crystal	symmetry	case	theory	remark	calculated band gap [eV]	experimental value
MnBi2O6	P-31m, No. 162	at the lattice parameters of MgBi2O6	r2SCAN	doubtful: the cell's symmetry or starting geometry may have kept it from a lower structure	0.0	-
CsRbLa2O4	P-6m2, No. 187	-	OFR2	-	3.1	-
In3S4	Fd-3m	+2% biaxial strain in the (001) plane	HSE06	-	0.0	-
Ti3AlC2	P6_3/mmc, No. 194	+1.5% [1-100]/[0001] shear strain	HSE06	-	0.0	unstrained Ti3AlC2 (MAX phase, P63/mmc): band gap 0 eV (a metal, no gap)
LiAgC2	P-6m2	-	HSE06	-	2.4	-
Li7Al	P-1, No. 2	-	HSE06	-	0.0	-
Mn2Fe3Co3	R-3m, No. 166	-	PBEsol+DMFT	-	0.0	-
Mg3ZnV2O8	R-3m, No. 166	under uniaxial strain of +1.2% in the [0001] direction	HSE06	-	0.0	-
Pb2Zn5S5Se2	R3m	-	SG4	-	0.4	-
ZnTiCl6	R-3	-	LDA	-	1.7	-
Ga2In2As3Sb	P3m1, No. 156	-	PBEsol	-	0.0	-
C4H10N4O2	P2_1/c, No. 14	+1.8% [010]/[001] shear strain	r²SCAN+D3(BJ)	-	4.7	-
In3GaAs2Sb2	Fmm2, No. 42	+1.5% biaxial strain parallel to (001)	r²SCAN0	-	1.1	-
Co2PdSiO4	Fmm2, No. 42	+1.5% biaxial strain parallel to (001)	r2SCAN	-	0.2	-
SrLu2HfO6	R-3, No. 148	-	r²SCANh	-	5.4	-
CaSc2FeO6	R-3, No. 148	-	HSE06	-	3.0	-